Computed values

cubic TaCoSi (F-43m), Ta-site Mo, 1 in 8 / LDA (remark: doubtful) / total spin magnetic moment of the cell: 0.000 Bohr magnetons / largest single-site spin moment (m_max): 0.000 Bohr magnetons